DFT results

| Compound | Symmetry | Method | Result |
|---|---|---|---|
| YCu4Ge2 | Cmmm | r2SCAN | R at λ = 450 nm 50 %; R at λ = 550 nm 53 %; R at λ = 633 nm 54 %; R at λ = 650 nm 54 % |
| Ca1 Cl8 Na2 U1 | P2/m | HSE06 | calculated lowest direct bandgap 3.26 eV |
| K2TlF3 | C2/m | r2SCAN shifted to the HSE06 gap | index of refraction at 589 nm for light polarized perpendicular to the ab-plane 1.65; refractive index n_a at 589 nm 1.68; index of refraction along b at a wavelength of 589 nm 1.68 |
| N1 Zn3 Zr3 | Fd-3m | r2SCAN | C_abs/V of a small sphere in water (400–700 nm) 16 μm²/μm³; C_abs/V of a small sphere in water (700–1350 nm) 5.8 μm²/μm³ |